Computed values

formula & symmetry & case & functional & result \\
\hline
MoTa₃ & P1̄, No. 2 & neutral Vac_Mo center, calculated in a cell of 32 atoms & r2SCAN & average outward displacement of the defect's nearest neighbors -0.064 Å; largest displacement magnitude among host-lattice atoms 0.107 Å \\
C₂SiSnZr₄ & P6̄m2, No. 187 & neutral Si_C center, calculated in a cell of 32 atoms & r2SCAN & average outward displacement of the defect's nearest neighbors 0.156 Å; largest displacement magnitude among host-lattice atoms 0.167 Å \\
Cu₇Ni₂ & P3̄1m, No. 162 & neutral Ni_Cu center (next to 6 Cu and 6 Ni), calculated in a cell of 27 atoms & r2SCAN & average outward displacement of the defect's nearest neighbors -0.011 Å; largest displacement magnitude among host-lattice atoms 0.017 Å \\
Al₄AsPSb₂ & P3m1, No. 156 & neutral Vac_P center, calculated in a cell of 32 atoms & r2SCAN & average outward displacement of the defect's nearest neighbors -0.077 Å; largest displacement magnitude among host-lattice atoms 0.453 Å \\
Cu₄MgSc₂Y & R3̄m, No. 166 & neutral Y_Mg center, calculated in a cell of 32 atoms & PBEsol & average outward displacement of the defect's nearest neighbors 0.070 Å; largest displacement magnitude among host-lattice atoms 0.139 Å \\
Li₂MnO₆Te & C2, No. 5 & neutral Vac_O center (site 3 of 3), calculated in a cell of 30 atoms & r2SCAN & average outward displacement of the defect's nearest neighbors 0.111 Å \\
AlB₃N₄ & P4̄3m, No. 215 & neutral Vac_N center, calculated in a cell of 64 atoms & r2SCAN & average outward displacement of the defect's nearest neighbors 0.021 Å; largest displacement magnitude among host-lattice atoms 0.437 Å \\
LaO₆Sr₂Ta & P2₁/c, No. 14 & neutral Ta_La center, calculated in a cell of 40 atoms & r2SCAN & average outward displacement of the defect's nearest neighbors -0.298 Å; largest displacement magnitude among host-lattice atoms 0.460 Å \\
Nb5Te & Cmmm & neutral Nb vacancy (site 3 of 3), 24-atom cell & r2SCAN & average outward displacement of the defect's nearest neighbors -0.025 Å; largest displacement magnitude among host-lattice atoms 0.090 Å \\
Ba₃Cu₃Si₂ & R3̄m, No. 166 & neutral Vac_Si center, calculated in a cell of 32 atoms & r2SCAN & average outward displacement of the defect's nearest neighbors -0.016 Å; largest displacement magnitude among host-lattice atoms 0.358 Å \\
4H-GeC & P63mc & neutral Ge vacancy (site 2 of 2), 32-atom cell & r2SCAN & average outward displacement of the defect's nearest neighbors 0.208 Å; largest displacement magnitude among host-lattice atoms 0.222 Å \\
Au₂Si₂Tb & I4/mmm, No. 139 & neutral Si_Au center, calculated in a cell of 25 atoms & PBEsol & average outward displacement of the defect's nearest neighbors 0.000 Å; largest displacement magnitude among host-lattice atoms 0.053 Å \\
Br₃ClPdTl₂ & Amm2, No. 38 & neutral Vac_Br center (site 2 of 2), calculated in a cell of 28 atoms & r2SCAN & average outward displacement of the defect's nearest neighbors 0.189 Å; largest displacement magnitude among host-lattice atoms 0.300 Å \\
Cd3Zn5Te8 & Pmm2 & neutral Cd-on-Zn antisite (site 1 of 4), 32-atom cell & r2SCAN & average outward displacement of the defect's nearest neighbors 0.136 Å; largest displacement magnitude among host-lattice atoms 0.147 Å \\
Ir₇Nb & Fm3̄m, No. 225 & neutral Vac_Nb center, calculated in a cell of 32 atoms & r2SCAN & average outward displacement of the defect's nearest neighbors -0.016 Å; largest displacement magnitude among host-lattice atoms 0.016 Å \\
Co₇Ge₃Si₃Ti₄ & R3m, No. 160 & neutral Vac_Ti center (12-fold site), calculated in a cell of 34 atoms & r2SCAN & average outward displacement of the defect's nearest neighbors -0.047 Å; largest displacement magnitude among host-lattice atoms 0.154 Å \\
ordered Ga₀.₇₅Al₀.₂₅Se & P6₃mc, No. 186 & neutral Vac_Se center (site 2 of 4), calculated in a cell of 48 atoms & r²SCAN+D3(BJ) & average outward displacement of the defect's nearest neighbors -0.325 Å; largest displacement magnitude among host-lattice atoms 0.326 Å \\
InS₆Ti₃ & R3̄, No. 148 & neutral Vac_In center, calculated in a cell of 40 atoms & r2SCAN & average outward displacement of the defect's nearest neighbors 0.001 Å; largest displacement magnitude among host-lattice atoms 0.095 Å \\
MoPd₆Zn & P4/mmm, No. 123 & neutral Zn_Mo center, calculated in a cell of 32 atoms & r2SCAN & average outward displacement of the defect's nearest neighbors 0.021 Å; largest displacement magnitude among host-lattice atoms 0.031 Å \\
Ge₂N₈Si₃Sn & R3m, No. 160 & neutral Vac_N center (next to 3 Si and 1 Sn), calculated in a cell of 28 atoms & r2SCAN & average outward displacement of the defect's nearest neighbors -0.034 Å; largest displacement magnitude among host-lattice atoms 0.369 Å \\
Al₈Cu₄La & Immm, No. 71 & neutral Vac_Cu center, calculated in a cell of 26 atoms & r2SCAN & average outward displacement of the defect's nearest neighbors -0.025 Å; largest displacement magnitude among host-lattice atoms 0.068 Å \\
Al₉CoMoNb & P312, No. 149 & neutral Vac_Al center (site 3 of 4), calculated in a cell of 36 atoms & PBEsol & average outward displacement of the defect's nearest neighbors -0.031 Å; largest displacement magnitude among host-lattice atoms 0.270 Å \\
Ca₂IKO₆ & R3, No. 146 & neutral Vac_Ca center (site 1 of 2), calculated in a cell of 40 atoms & r2SCAN & average outward displacement of the defect's nearest neighbors 0.145 Å; largest displacement magnitude among host-lattice atoms 0.457 Å \\
Ga₄IrZn & I4/mcm, No. 140 & neutral Ga_Ir center, calculated in a cell of 24 atoms & r2SCAN & average outward displacement of the defect's nearest neighbors 0.105 Å; largest displacement magnitude among host-lattice atoms 0.142 Å \\